* epsilon-Bi2O3: DFT (r2SCAN) theoretical energy gap 2.7 eV; vs observed: Bi2O3 (α, monoclinic, P21/c): band gap 2.85 eV